Computed values

crystal; space group; theory; density of electronic states at εF [per eV per atom]
tetragonal CrRhGeO6; P42nm; r²SCAN+U; 0.076
monoclinic V4GaAl3; C2/m; r2SCAN; 0.36
orthorhombic Ag3Al; Imm2; r2SCAN; 0.26
orthorhombic Ho3FeB7; Cmcm; r2SCAN; 0.19
tetragonal Hf4PdGa; P4/mcc; r2SCAN; 0.65
orthorhombic BaMgAg2Au; Imm2; r2SCAN; 0.48
tetragonal Ir; P42/mnm; r2SCAN; 1.20
CrNiP; P-62m; r2SCAN; 0.24
hexagonal VCrB4; P6/mmm; r2SCAN; 0.32
Sr2Au4ZnAl3; P-4m2; r2SCAN; 0.48
orthorhombic TaNb2MoCo2; Fmm2; r2SCAN; 0.83
Ca2RhB; R3m; r²SCAN+rVV10; 0.54